Calculated properties

Calculations on the gas-phase dissociation Bi(vinyl)3 → Bi(vinyl)2 + C2H3 with B2GP-PLYP-D3(BJ)//ωB97X-D3(BJ) (remark: not checked against measurements) yield a D_0 of 2.43 eV.

Calculations on the gas-phase bond fission of SiFI yielding SiI + F with CCSD(T)//ωB97X-D3(BJ) (remark: not checked against measurements) yield a D_0 of 6.11 eV.

Calculations on the gas-phase bond fission of GeS2 yielding GeS + S with B2GP-PLYP-D3(BJ)//ωB97X-D3(BJ) (remark: not checked against measurements) yield a D_0 of 2.68 eV.

Calculations on the gas-phase dissociation PbMe4 → PbMe3 + CH3 with r2SCAN-D4//ωB97X-D3(BJ) (remark: not checked against measurements) yield a D_0 of 2.14 eV.

Calculations on the gas-phase dissociation Mo(CF3)F5 → Mo(CF3)F4 + F with PBE0-D3(BJ)//ωB97X-D3(BJ) (remark: not checked against measurements) yield a D_0 of 3.36 eV.

With PBE0-D3(BJ)//ωB97X-D3(BJ), we obtain for the gas-phase dissociation GeMe(OMe)3 → GeMe(OMe)2 + OCH3 (remark: not checked against measurements) a D_0 of 3.72 eV.

With r2SCAN-D4//ωB97X-D3(BJ), we obtain for the gas-phase dissociation VCl4 → VCl3 + Cl (remark: not checked against measurements) a D_0 of 3.47 eV.

Calculations on the gas-phase dissociation Mg(EtCp) → Mg + EtCp with ωB97M-V//ωB97X-D3(BJ) (remark: not checked against measurements) yield a D_0 of 1.60 eV.

Calculations on the gas-phase dissociation GeH2MeCl → GeHMeCl + H with B2GP-PLYP-D3(BJ)//ωB97X-D3(BJ) (remark: not checked against measurements) yield a D_0 of 3.46 eV.

With r2SCAN-D4//ωB97X-D3(BJ), we obtain for PO → P + O (gas phase) (remark: not checked against measurements) a D_0 of 6.09 eV.

Calculations on cleavage of the Co(NO)(PH3)–CO bond in gas-phase Co(CO)(NO)(PH3) with ωB97M-V//ωB97X-D3(BJ) (remark: not checked against measurements; unsure, as CCSD(T) disagrees; spin-contaminated) yield a D_0 of 1.33 eV.

With PBE0-D3(BJ)//ωB97X-D3(BJ), we obtain for cleavage of the Pd(OAc)–OAc bond in gas-phase Pd(OAc)2 (remark: not checked against measurements) a D_0 of 3.33 eV.

With PBE0-D3(BJ)//ωB97X-D3(BJ), we obtain for the gas-phase dissociation Ru(acac)2(CO) → Ru(acac)(CO) + acac (acac: acetylacetonato) (remark: not checked against measurements) a D_0 of 3.73 eV.

Calculations on the gas-phase dissociation HfF2(NMe2)2 → HfF2(NMe2) + NMe2 with r2SCAN-D4//ωB97X-D3(BJ) (remark: not checked against measurements) yield a D_0 of 3.78 eV.

Calculations on cleavage of the SeH–SiH3 bond in gas-phase SeH(SiH3) with B2GP-PLYP-D3(BJ)//ωB97X-D3(BJ) (remark: not checked against measurements) yield a D_0 of 3.18 eV.

Calculations on the gas-phase dissociation RuCpH(CO) → RuCpH + CO with B2GP-PLYP-D3(BJ)//ωB97X-D3(BJ) (remark: not checked against measurements) yield a D_0 of 2.33 eV.

Calculations on the gas-phase dissociation SiEtF3 → SiF3 + C2H5 with ωB97M-V//ωB97X-D3(BJ) (remark: not checked against measurements) yield a D_0 of 4.24 eV.

With PBE0-D3(BJ)//ωB97X-D3(BJ), we obtain for the gas-phase dissociation Ru(acac)(CO)2 → Ru(acac)(CO) + CO (acac: acetylacetonato) (remark: not checked against measurements) a D_0 of 2.45 eV.

With r2SCAN-D4//ωB97X-D3(BJ), we obtain for the gas-phase dissociation SiPhCl2 → SiCl2 + Ph (remark: not checked against measurements) a D_0 of 2.55 eV.

Calculations on the gas-phase dissociation Mo(NtBu)2(OH)2 → Mo(NtBu)2(OH) + OH with B2GP-PLYP-D3(BJ)//ωB97X-D3(BJ) (remark: not checked against measurements) yield a D_0 of 4.57 eV.

Calculations on the gas-phase dissociation PbO2 → PbO + O with CCSD(T)//ωB97X-D3(BJ) (remark: not checked against measurements; some of this molecule's thresholds have a large triples correction) yield a D_0 of 1.67 eV.

With ωB97M-V//ωB97X-D3(BJ), we obtain for the gas-phase dissociation GaCl(NMe2) → GaCl + NMe2 (remark: not checked against measurements) a D_0 of 0.73 eV.

Calculations on the gas-phase dissociation Co(NH2)(chd) → Co(NH2) + chd (chd: 1,3-cyclohexadiene) with B2GP-PLYP-D3(BJ)//ωB97X-D3(BJ) (remark: not checked against measurements; a ground state's spin is unsure; spin-contaminated) yield a D_0 of 1.79 eV.

Calculations on the gas-phase dissociation GaMe2(dmae) → GaMe2 + dmae (dmae: 2-dimethylaminoethoxo) with ωB97M-V//ωB97X-D3(BJ) (remark: not checked against measurements) yield a D_0 of 4.71 eV.

Calculations on the gas-phase dissociation TiPhCl3 → TiCl3 + Ph with r2SCAN-D4//ωB97X-D3(BJ) (remark: not checked against measurements) yield a D_0 of 2.71 eV.

Calculations on cleavage of the GeF2–OH bond in gas-phase GeF2(OH) with B2GP-PLYP-D3(BJ)//ωB97X-D3(BJ) (remark: not checked against measurements) yield a D_0 of 1.93 eV.

With PBE0-D3(BJ)//ωB97X-D3(BJ), we obtain for the gas-phase bond fission of RuOF yielding RuF + O (remark: not checked against measurements; a ground state's spin is unsure) a D_0 of 4.89 eV.

With ωB97M-V//ωB97X-D3(BJ), we obtain for the gas-phase dissociation OsO2F2 → OsOF2 + O (remark: not checked against measurements) a D_0 of 4.43 eV.

With B2GP-PLYP-D3(BJ)//ωB97X-D3(BJ), we obtain for the gas-phase dissociation Ge(OEt)3 → Ge(OEt)2 + OEt (remark: not checked against measurements; a structure keeps a stray imaginary mode) a D_0 of 1.53 eV.

Calculations on the gas-phase bond fission of BCl2(OH) yielding BCl(OH) + Cl with PBE0-D3(BJ)//ωB97X-D3(BJ) (remark: not checked against measurements) yield a D_0 of 5.07 eV.

Calculations on the gas-phase bond fission of SiHCl2Br yielding SiHClBr + Cl with CCSD(T)//ωB97X-D3(BJ) (remark: not checked against measurements) yield a D_0 of 4.67 eV.

With ωB97M-V//ωB97X-D3(BJ), we obtain for the gas-phase dissociation SrMe2 → SrMe + CH3 (remark: not checked against measurements) a D_0 of 2.10 eV.